Simulation summary

SnGe₃Si₈ in P3m1
functional: DFT (PBEsol)
elastic stiffness c44: 46.64 GPa
Poisson's ratio (Voigt–Reuss–Hill average): 0.244
empirically predicted hardness HV: 7.452 GPa
longitudinal sound velocity vl (polycrystalline): 6.379 km s⁻¹
speed of sound (shear waves, polycrystal): 3.714 km s⁻¹
Debye temperature (elastic): 439.7 K

PdAl₂Se₄ in I4̄2m
functional: PET-OMAD-S (machine-learned potential)
elastic stiffness c44: 14.72 GPa
Poisson's ratio (Voigt–Reuss–Hill average): 0.342

ScPd2CuGa2 in P-3m1
functional: PET-OMat-S (machine-learned potential)
elastic stiffness c44: 16.11 GPa
Poisson's ratio (Voigt–Reuss–Hill average): 0.406
longitudinal sound velocity vl (polycrystalline): 4.213 km s⁻¹
speed of sound (shear waves, polycrystal): 1.676 km s⁻¹
Debye temperature (elastic): 224.7 K

CdB₂GeO₆ in R3̄
functional: SevenNet-0 (machine-learned potential)
elastic stiffness c44: 38.31 GPa
Poisson's ratio (Voigt–Reuss–Hill average): 0.304
longitudinal sound velocity vl (polycrystalline): 6.588 km s⁻¹
speed of sound (shear waves, polycrystal): 3.493 km s⁻¹
Debye temperature (elastic): 537.4 K

Ca3N2 in P63/mmc
functional: PET-OMAD-S (machine-learned potential)
elastic stiffness c44: 42.51 GPa
Poisson's ratio (Voigt–Reuss–Hill average): 0.301
longitudinal sound velocity vl (polycrystalline): 6.545 km s⁻¹
speed of sound (shear waves, polycrystal): 3.491 km s⁻¹
Debye temperature (elastic): 438.4 K

Ba₁₀LaEu in I4/mmm
functional: MACE-MPA-0 (machine-learned potential)
elastic stiffness c44: 10.54 GPa
Poisson's ratio (Voigt–Reuss–Hill average): 0.322
longitudinal sound velocity vl (polycrystalline): 2.238 km s⁻¹
speed of sound (shear waves, polycrystal): 1.146 km s⁻¹
Debye temperature (elastic): 98.89 K

Ba₂PdSe in R3̄m
functional: PET-OMat-S (machine-learned potential)
elastic stiffness c44: 21.86 GPa
Poisson's ratio (Voigt–Reuss–Hill average): 0.268
longitudinal sound velocity vl (polycrystalline): 3.168 km s⁻¹
speed of sound (shear waves, polycrystal): 1.784 km s⁻¹
Debye temperature (elastic): 177.9 K

Fe₇Ga in I4/mmm
functional: hybrid DFT (HSE06)
elastic stiffness c44: 74.32 GPa
highest spin moment of any atom: 3.110 Bohr magnetons

Ge2IBr3 in P-3m1
functional: rVV10
elastic stiffness c44: 7.44 GPa
highest zone-center phonon frequency of the computed cell: 178.0 cm⁻¹
ΔH_mix relative to GeI₂ (P3̄m1) and GeBr₂ (P3̄m1): 5.446 meV per atom
Poisson's ratio (Voigt–Reuss–Hill average): 0.286

ordered YTe₀.₅S₀.₅ in R3̄m
functional: SevenNet-l3i5 (machine-learned potential)
elastic stiffness c44: 42.13 GPa
Poisson's ratio (Voigt–Reuss–Hill average): 0.313
longitudinal sound velocity vl (polycrystalline): 4.466 km s⁻¹
speed of sound (shear waves, polycrystal): 2.331 km s⁻¹
Debye temperature (elastic): 264.1 K

Sr₂IrZn in R3m
functional: MACE-MPA-0 (machine-learned potential)
elastic stiffness c44: 6.28 GPa
Poisson's ratio (Voigt–Reuss–Hill average): 0.290

V₄LiCuC₂ in P6̄m2
functional: DFT (PBEsol)
elastic stiffness c44: 9.78 GPa
Poisson's ratio (Voigt–Reuss–Hill average): 0.357